Computed values

compound  case  theory  remark  result
hydrolytic Si–O cleavage facilitated by aqueous H2PO4⁻ in a Si(OH)2F-OSi(OH)3 cluster representing SiO2  3 further explicit waters, etchant at 1 mol/L, associative path  LC-ωPBE-D3(BJ)/SMD//B3LYP-D4  this method missed its lab check  Gibbs energy of the reactant complex relative to the separated reactants (25 °C) -19.1 kJ/mol; Gibbs energy of the first transition state relative to the separated reactants (Si-O forms, 25 °C) 24.4 kJ/mol; Gibbs energy of the first intermediate relative to the separated reactants (adduct, 25 °C) 10.6 kJ/mol; Gibbs energy of the second intermediate relative to the separated reactants (adduct, 25 °C) 23.1 kJ/mol; Gibbs energy of the third transition state relative to the separated reactants (H transfer, 25 °C) 40.2 kJ/mol; Gibbs energy of the third intermediate relative to the separated reactants (adduct, 25 °C) 36.9 kJ/mol
aqueous Zr-O scission with HCl as the etching species (Zr(OH)2F-OZr(OH)3 cluster for ZrO2)  3 further explicit waters, etchant at 1 mol/L, its parts already together, a path on which the metal first binds the new group  r²SCAN-D4/SMD//B3LYP-D4  this method missed its lab check; includes the metal's uptake of water; the metal may hold too few waters; forms with a further bridge, which can be much lower, were left out  Gibbs energy of the reactant complex relative to the separated reactants (25 °C) -86.5 kJ/mol; Gibbs energy of the first transition state relative to the separated reactants (Zr-Cl forms, 25 °C) -70.8 kJ/mol; Gibbs energy of the intermediate relative to the separated reactants (with the bond whole and a new group other than water on the metal, 25 °C) -109.0 kJ/mol; Gibbs energy of the second transition state relative to the separated reactants (Zr-O breaks, 25 °C) -60.5 kJ/mol; Gibbs energy of the product complex relative to the separated reactants (25 °C) -78.6 kJ/mol
aqueous cleavage of the Si-O bond of Si(CH3)(OH)2-OSiH3 (a cluster model of a low-k organosilicate) by water (helped by H2PO4⁻)  3 further explicit waters, etchant at 1 mol/L, associative path  PBE0-D3(BJ)/SMD//B3LYP-D4  this method missed its lab check  Gibbs energy of the reactant complex relative to the separated reactants (25 °C) 7.5 kJ/mol; Gibbs energy of the intermediate relative to the separated reactants (adduct, 25 °C) 78.4 kJ/mol; Gibbs energy of the product complex relative to the separated reactants (25 °C) 16.6 kJ/mol
cleavage of the Si–Sn bond by aqueous F⁻ in the SiH2(OH)-SnH3 cluster model of SiGeSn  3 further explicit waters, etchant at 1 mol/L, direct path with no adduct  r²SCAN-D4/SMD//B3LYP-D4  this method missed its lab check  Gibbs energy of the reactant complex relative to the separated reactants (25 °C) 16.2 kJ/mol; Gibbs energy of the first transition state relative to the separated reactants (Si-F forms and Si-Sn breaks, 25 °C) 42.6 kJ/mol; Gibbs energy of the intermediate relative to the separated reactants (with the bond broken and a new group on the center, 25 °C) -22.7 kJ/mol; Gibbs energy of the second transition state relative to the separated reactants (H transfer, 25 °C) 1.2 kJ/mol; Gibbs energy of the product complex relative to the separated reactants (25 °C) -49.3 kJ/mol
reaction in water of the HF2⁻ anion with the silicon nitride model compound Si(OH)3-NHSiH3 to break the Si–N bond  3 further explicit waters, etchant at 1 mol/L, associative path  ωB97M-V/SMD//B3LYP-D4  this method missed its lab check  Gibbs energy of the reactant complex relative to the separated reactants (25 °C) 10.0 kJ/mol; Gibbs energy of the first transition state relative to the separated reactants (Si-F forms and H transfer, 25 °C) 44.8 kJ/mol; Gibbs energy of the first intermediate relative to the separated reactants (adduct, 25 °C) 29.0 kJ/mol; Gibbs energy of the second transition state relative to the separated reactants (2 H transfers, 25 °C) 56.5 kJ/mol; Gibbs energy of the second intermediate relative to the separated reactants (adduct, 25 °C) -4.4 kJ/mol; Gibbs energy of the third transition state relative to the separated reactants (Si-N breaks, 25 °C) 2.9 kJ/mol
Si–C bond cleavage by HF in the low-k organosilicate cluster model Si(OSiH3)(OH)2-CH3 in aqueous solution  3 further explicit waters, etchant at 1 mol/L, associative path  DLPNO-CCSD(T)/CBS//B3LYP-D4 plus ωB97M-V/SMD solvation  this method missed its lab check  Gibbs energy of the reactant complex relative to the separated reactants (25 °C) 22.3 kJ/mol; Gibbs energy of the first transition state relative to the separated reactants (Si-F forms and 4 H transfers, 25 °C) 126.1 kJ/mol; Gibbs energy of the intermediate relative to the separated reactants (adduct, 25 °C) 47.6 kJ/mol; Gibbs energy of the second transition state relative to the separated reactants (Si-C breaks and 3 H transfers, 25 °C) 172.4 kJ/mol; Gibbs energy of the product complex relative to the separated reactants (25 °C) -98.4 kJ/mol
Si–Cl bond cleavage in SiH3-Cl by F⁻ in aqueous solution  3 further explicit waters, etchant at 1 mol/L, associative path  LC-ωPBE-D3(BJ)/SMD//B3LYP-D4  this method missed its lab check  Gibbs energy of the reactant complex relative to the separated reactants (25 °C) 31.2 kJ/mol; Gibbs energy of the intermediate relative to the separated reactants (adduct, 25 °C) -17.5 kJ/mol; Gibbs energy of the product complex relative to the separated reactants (25 °C) -25.3 kJ/mol
reaction in water of the OH⁻ anion with the silicon nitride model compound Si(NH2)3-NHSi(NH2)3 to break the Si–N bond  3 further explicit waters, etchant at 1 mol/L, associative path  ωB97M-V/C-PCM//B3LYP-D4  this method missed its lab check  Gibbs energy of the reactant complex relative to the separated reactants (25 °C) 36.6 kJ/mol; Gibbs energy of the first transition state relative to the separated reactants (Si-O forms, 25 °C) 84.7 kJ/mol; Gibbs energy of the first intermediate relative to the separated reactants (adduct, 25 °C) 56.4 kJ/mol; Gibbs energy of the second intermediate relative to the separated reactants (adduct, 25 °C) 32.5 kJ/mol; Gibbs energy of the third transition state relative to the separated reactants (H transfer, 25 °C) 72.2 kJ/mol; Gibbs energy of the third intermediate relative to the separated reactants (adduct, 25 °C) 74.6 kJ/mol